With ωB97M-V/SMD//B3LYP-D4, we obtain for the aqueous cleavage of the Si-N bond of Si(NHSiH3)2F-NHSiH3 (a cluster model of silicon nitride) by NH2OH (by its O) (3 further explicit waters, etchant at 1 mol/L, associative path) (remark: this method missed its lab check) a ΔG of the reactant complex vs. separated reactants (25 °C) of 28.9 kJ mol⁻¹, a first transition-state free energy referenced to the reactants at infinite separation (silicon–oxygen bond formation, 25 °C) of 45.3 kJ mol⁻¹, a ΔG of the first intermediate (adduct) vs. separated reactants at 25 °C of 22.0 kJ mol⁻¹, a free energy of the hydrogen-transfer transition state TS2 with respect to the isolated reactants at 25 °C of 69.9 kJ mol⁻¹, a relative free energy at 25 °C of the adduct formed as the second intermediate, with the sum of the isolated reactants set to zero of 29.0 kJ mol⁻¹ and a ΔG(INT3, adduct) vs. separated reactants at 25 °C of 23.6 kJ mol⁻¹.

With RPBE//rev-vdW-DF2, we obtain for SiH3OC(CH3)(CHC(CH3)(O))* → SiH2OC(CH3)(CHC(CH3)(O))* + H* on Cu(111) (remark: not checked against measurements; a lower, chelated state may have been missed) a surface reaction energy ΔE, each adsorbate in its own cell of -0.49 eV.

Calculations on wurtzite AlN with Ca on 8.33% of the cation sites and O on 8.33% of the anion sites (stress-free, one quasi-random Al44Ca4N44O4 cell) with PBEsol (remark: not checked against measurements) yield an a of 3.166 Å and a c-axis lattice parameter of 5.007 Å.

With HISS, we obtain for a vacancy of O next to a vacancy of O in InGaZnO4 (P2/m) (with its cations ordered, on the O site with 3 In + 1 Zn neighbours at a mean 2.12 Å and the O site with 3 In + 1 Zn neighbours at a mean 2.12 Å, net spin 1 μB at charge +1 and 0 μB at charge 0, in a metastable form at charge 0) (remark: one charge is never the lowest (negative U); such values missed their lab check) a vertical photoionisation energy for electron release from charge state 0 of 1.57 eV and a vertical emission energy for radiative hole capture at charge state 0 of 2.47 eV.

With a collision-limit estimate on ωB97M-V//PBE0-D3(BJ), we obtain for the gas-phase reaction Co(C2Me2)(CO)2(NO) → Co(C2Me2)(CO)(NO) + CO (C2Me2: 2-butyne) (remark: not checked against measurements; the functionals disagree widely; spin-contaminated) a log₁₀ of the upper-bound high-pressure-limit rate coefficient in s⁻¹ at 200 °C of 12.2 and a log₁₀ of the upper-bound high-pressure-limit rate coefficient in s⁻¹ at 300 °C of 13.0.

With r2SCAN+rVV10, we obtain for Co adatom on free-standing graphene with a hexavacancy (one six-membered ring missing) whose 6 rim atoms are replaced by N (adsorption configuration, supercell of 66 atoms excluding the adatom) a work function on the adatom side of the sheet of 4.01 eV.

Calculations on the reaction Ru(chd)(CO)3 → Ru(chd)(CO)2* + CO (Ru(chd)(CO)3 = tricarbonyl(1,3-cyclohexadiene)ruthenium) at a full inhibitor layer of bis(dimethylamino)dimethylsilane (bound by SiMe2(NMe2)2 + H* → SiC4H12N* + C2H7N; 2.1 per nm²) on a-SiO2 (4.1 OH/nm²) (A = 1.45 nm², P = 10 Pa) with transition-state theory on ωB97M-V//r2SCAN+rVV10 (remark: not checked against measurements; one patch of a glass that a learned potential made; the slab has a lower form; with estimated vibrations) yield a log10 of the forward rate constant from the adsorbed state (s⁻¹) at 250 °C of -4.6.

With ωB97M-V//ωB97X-D3(BJ), we obtain for [S(O)H2]⁻ (loose complex) → H⁻ + S(O)H in the gas phase (remark: not checked against measurements) a reaction energy for dissociation at 0 K of 2.42 eV.

Calculations on a vacuum-separated HfO2 (101) slab containing 8 cation planes and constructed from the non-centrosymmetric orthorhombic structure (space group Pca2_1) (polar along c, each face carrying 2 H2O per 36 Å² cell, with 1 H⁺ fewer on the positive face and 1 more on the negative face) with one-shot HSE06 on r2SCAN+rVV10 orbitals and geometries (remark: not checked against measurements; sensitive to the arrangement of H; the k-mesh can miss a band edge) yield a bulk-based EA of the positively polarized surface of 1.54 eV and a bulk-referenced electron affinity (negative polarization face) of 0.08 eV.

Calculations on CH2CNC adsorbed on Ru(0001) precovered with 7.9 CH per nm² (1.02 nm² cell) with optB88-vdW//rev-vdW-DF2 (remark: the same calculation in rev-vdW-DF2 missed its lab check on clean surfaces; the layer rearranges into a lower form than its reference) yield a formation energy (gas-phase references: CH4, NH3, H2) of 4.15 eV and a weakening of adsorption relative to the clean surface (positive if weaker) of 0.32 eV.

Calculations on the gas-phase reaction SiPh(OMe)3 → SiPh(OMe)2 + OMe with a collision-limit estimate on ωB97M-V//PBE0-D3(BJ) (remark: not checked against measurements) yield a log₁₀ of the upper-bound high-pressure-limit rate coefficient in s⁻¹ at 200 °C of -37.5, a log₁₀ of the upper-bound high-pressure-limit rate coefficient in s⁻¹ at 300 °C of -27.6 and a log₁₀ of the upper-bound high-pressure-limit rate coefficient in s⁻¹ at 400 °C of -20.6.

Calculations on an Al atom (in C2H6Al; bonded to 2 C, and to 2 O of the surface) of the adsorbed product of the step O-H* + AlMe3 → O-AlMe2* + CH4 on hydroxylated α-Al2O3(0001) (15.3 bridging OH/nm²) (adsorbed at a surface density of 0.73 × 10¹⁴ per cm²) with r2SCAN+rVV10 (remark: the product may have lower forms) yield a smallest bond length d(Al–C) of 1.98 Å, a maximum Al–C bond length of 2.01 Å, a minimum adsorbate–substrate bond length d(Al–O) of 1.79 Å, a length of the longest bond from aluminum to surface oxygen of 1.94 Å and a z coordinate relative to the highest non-hydrogen atom of the slab without adsorbate of 1.4 Å.

Calculations on the reaction [C6H6N]* + Ru(PhEt)(Et-chd) → [C6H6N]Ru(PhEt)* + Et-chd (Ru(PhEt)(Et-chd) = (1-ethyl-1,4-cyclohexadiene)(ethylbenzene)ruthenium) at a full inhibitor layer of aniline (bound by aniline → C6H6N* + ½ H2; 4.5 per nm²), less one molecule per cell, on clean (100) surface of TiN (A = 1.78 nm², P = 10 Pa) with transition-state theory on rev-vdW-DF2//r2SCAN+rVV10 (remark: not checked against measurements; from a constrained structure, not a true saddle; with estimated vibrations) yield a log10 of the rate constant of the reverse reaction in s⁻¹ at 250 °C of 3.0 and a log10 of the reaction probability at 250 °C of -23.8.

With r²SCAN, we obtain for cleavage on the (0001) plane of Zn (P63/mmc) (cut between atomic planes 2.46 Å apart) a decohesion stress at 0.15 Å opening without atomic relaxation of 2.74 GPa, a decohesion stress at 0.3 Å opening without atomic relaxation of 3.78 GPa, a decohesion stress at 0.45 Å opening without atomic relaxation of 4.10 GPa, a decohesion stress at 0.6 Å opening without atomic relaxation of 3.99 GPa, a decohesion stress at 0.8 Å opening without atomic relaxation of 3.84 GPa and a decohesion stress at 1.05 Å opening without atomic relaxation of 3.48 GPa.

With harmonic transition-state theory on RPBE//rev-vdW-DF2, we obtain for the reaction TiHCl3* + H* → TiCl3* + H2* on Al-terminated γ-TiAl(110) (remark: may include the slab's own magnetism; the saddle is only one stage's, and another may be higher; DFT didn't follow the whole path) a common logarithm of the rate constant of the back reaction in s⁻¹ per site, at 300 °C and unit coverages of 4.4.

With RPBE//rev-vdW-DF2, we obtain for CHOH(a) → HCO(a) + H(a) on the Pt(111) facet an activation barrier relative to the adsorbed reactant of 0.27 eV.